Simulation summary

1. orthorhombic Ag<sub>2</sub>O<sub>3</sub> (silver(III) oxide) (Fdd2): LDA formation energy -0.3 eV/atom; vs experiment: formation enthalpy = 33.9 kJ/mol (298 K)
2. orthorhombic Co2 V1 (Immm): PBEsol theoretical band gap 0.0 eV
3. trigonal C1 N1 V1 W1 (P3m1), [11-20] axis strained by +1.6%, remaining dimensions unchanged: vdW-DF-cx density of states within about 0.2 eV of the Fermi level 0.229 states/eV per atom, mean Fermi velocity 2.661 10⁵ m/s, energy relative to the unstrained cell 4.804 meV/atom, uniaxial stress, positive in tension 10.19 GPa
4. trigonal N3 Ti5 W1 (P3m1): r2SCAN+SOC volume 12 Å³/atom
5. dehydroxylated pyrophyllite (Al2Si4O11) (P-1), +0.75% uniaxial strain along [010]: rVV10 (remark: without LO-TO splitting) highest zone-center phonon frequency 1074 cm-1
6. monoclinic Cd3 Sn2 Te5 (C2/m): r2SCAN mean distance from the Cd site to its 6 nearest neighbours 3.074 Å
7. trigonal Mo1 Ta3 W2 (P3m1): MS2 density of states within about 0.2 eV of the Fermi level 0.764 states/eV per atom
8. orthorhombic Ag1 Nb4 Pd1 (Cmmm): r2SCAN density 9.455 g/cm³, mean distance to the nearest neighbour 2.788 Å, mean distance from Pd to its 12 nearest neighbours 2.921 Å, mean distance from Ag to its 12 nearest neighbours 2.923 Å
9. RbHS (Cmcm), at 3 GPa, started as Ama2: DD-r2SCANH theoretical band gap 6.0 eV
10. TaRu3Al2 (P4/mmm): MACE-MPA-0 (machine-learned potential) volume 14 Å³/atom
11. ScZnPO (P4/nmm): HSE06 theoretical band gap 1.6 eV
12. tetragonal Ag1 O2 Sr1 (P4/mmm): LDA elastic constant C13 33.51 GPa, elastic constant C33 154.8 GPa, elastic constant C44 34.63 GPa, Poisson's ratio (Hill average) 0.276, longitudinal speed of sound in a polycrystal 5.521 km/s, transverse speed of sound in a polycrystal 3.069 km/s
13. trigonal I1 Mg1 O6 Tl1 (P312), external pressure of 12 GPa: MACE-MPA-0 (machine-learned potential) volume 12 Å³/atom
14. rhombohedral H1 I1 Lu1 (R-3m): LDA (VWN) (remark: doubtful: the average over energy may be far from the value at the Fermi level itself, and can even change the other way) density of states within about 0.2 eV of the Fermi level 0.203 states/eV per atom
15. rhombohedral ordered Sn<sub>0.375</sub>Ge<sub>0.375</sub>Si<sub>0.25</sub> (R3m): r2SCAN lattice constant a 4.193 Å, lattice constant c 41.77 Å, density 4.936 g/cm³, mean distance to the nearest neighbour 2.553 Å
16. monoclinic In1 O8 Rh2 Sc1 Zn2 (C2/m): PBEsol bulk modulus 171 GPa
17. rhombohedral Ti<sub>2</sub>N (dititanium nitride) (R-3m), same cell size and shape as Mo<sub>2</sub>N: HSE06 theoretical band gap 0.0 eV
18. triclinic Br6 Pd1 Se2 (P-1), external pressure of 3 GPa: evGW@r2SCAN theoretical band gap 2.1 eV
19. Au3NbS3Te (R3m): HSE06 density 6.916 g/cm³, mean distance to the nearest neighbour 2.434 Å, lattice constant a 8.703 Å, lattice constant c 9.965 Å, mean distance from S to its 4 nearest neighbours 2.474 Å
20. tetragonal Ir2 Mg2 P1 (P4/mbm): PET-OMat-S (machine-learned potential) (remark: without LO-TO splitting) highest zone-center phonon frequency 399 cm-1
21. hexagonal Ni1 Ru5 (P-6m2): HSE06 (remark: without LO-TO splitting) highest zone-center phonon frequency 265 cm-1
22. trigonal C1 Si1 Sn1 (P-3m1), same cell size and shape as GeSiC: r2SCAN density of states within about 0.2 eV of the Fermi level 0.106 states/eV per atom
23. rhombohedral Cd1 Mg2 O6 Te1 (R3): PBEsol mean electron effective mass 0.32 m_e
24. monoclinic S4 Ta1 Zr1 (Cm): HSE06+D3(BJ) formation energy -1.4 eV/atom
25. tetragonal Ag1 Ba1 Ga1 Sn2 (I-4m2): PBEsol formation energy -0.4 eV/atom
26. monoclinic Al2 Cu2 Pt1 (Cm): mBEEF theoretical band gap 0.0 eV
27. orthorhombic As2 Se1 Te2 (Immm): PBEsol lowest optical phonon at the zone centre (negative if imaginary) -61.64 cm⁻¹
28. tetragonal K2 Se4 Ta1 Tl1 (I-42m): r2SCAN density 5.026 g/cm³, mean distance to the nearest neighbour 2.732 Å, lattice constant a 8.039 Å, lattice constant c 7.970 Å, mean distance from the K site to its 4 nearest neighbours 3.313 Å
29. tetragonal As1 Ru1 Zn1 (P4/nmm): HSE06 elastic constant C33 265.5 GPa, elastic constant C44 48.91 GPa, Poisson's ratio (Hill average) 0.289, longitudinal speed of sound in a polycrystal 5.336 km/s, transverse speed of sound in a polycrystal 2.908 km/s, elastic Debye temperature 384.9 K
30. tetragonal Al1 B3 W8 (P422): HSE06 formation energy -0.1 eV/atom
31. tetragonal Cu1 N2 P1 (I-42d), ε_[001] = +2.4%, uniaxial: LDA theoretical smallest direct gap 2.183 eV
32. tetragonal Cu2 Ni1 Pt1 (P4/mmm): PBEsol (remark: without LO-TO splitting) highest zone-center phonon frequency 254 cm-1